cubic W [Pm-3n], He bound to a monovacancy, the lowest of the inequivalent W sites, vacancies in equilibrium, under 1 bar of He, if no compound forms by PBEsol on rescaled r²SCAN geometries (remark: not checked against measurements) -> log10 of the helium solubility (atoms per host atom) at 100 °C -80.6, log10 of the helium solubility (atoms per host atom) at 400 °C -47.4, log10 of the helium solubility (atoms per host atom) at 800 °C -32.0